DFT results

| Crystal | Space group | Case | Method | Surface energy [J/m²] |
|---|---|---|---|---|
| In₃NAs₂(112̄0) slab | P3m1 | slab thickness = 6.0 Å | PET-OMat-S (machine-learned potential) | 0.38 |
| Co₂NiSi₆(112̄0) slab | P3̄m1 | slab thickness = 5.6 Å | PET-OMat-S (machine-learned potential) | 1.57 |